Simulation summary

The etch step *AlF2 + HCl(g) → *AlF2-Cl + H (on 1 O) (HCl splitting its H-Cl bond) on fluorinated α-Al2O3(0001) with 5.1 terminal and 5.1 bridging F per nm² (cell area 1.37 nm²) was studied in r²SCAN+rVV10, where its change in outward dipole moment per cell from the initial surface to the adsorbed products equals 0.03 e Å. Within r²SCAN+rVV10, a neutral As atom on N's site in bare AlN(0001) with a (2×2) Al adatom reconstruction (cell area 1.00 nm²) (remark: includes a rearrangement of the surface) is found to have a change in the cell's outward dipole (with As in the second atomic layer, from the slab with As in the sixth atomic layer) of 0.09 e Å and a change in the cell's outward dipole (with As in the fourth atomic layer, from the slab with As in the sixth atomic layer) of -0.09 e Å. Within r²SCAN+rVV10, the reaction AsH* → As* + H* (decomposition of an adsorbed fragment; the group's H moves to a surface Ge atom that is bonded to its site) bridging neighbouring atoms of two dimers in one row (Ge and Ge) on Si(001)-2×1 topped by a layer of Ge and otherwise clean (cell area 2.36 nm²) is found to have an outward dipole moment of the cell at the transition state relative to the unreacted surface of -0.03 e Å, a Hirshfeld (stockholder) charge of the reacting Ge atom in the transition structure of 0.01 e, a Hirshfeld (stockholder) charge of the reacting As atom in the transition structure of -0.01 e, a Hirshfeld (stockholder) charge of the reacting H atom in the transition structure of -0.06 e and a change in the cell's outward dipole with the products adsorbed, from the surface before the step of -0.13 e Å. The reaction AlMe2Cl → AlMeCl* + Me* (dissociative adsorption) on bare Si(100)-p(2×2) with asymmetric dimers (cell area 1.18 nm²) was studied in r²SCAN+rVV10, where its change in the cell's outward dipole with the products adsorbed, from the surface before the step equals 0.28 e Å.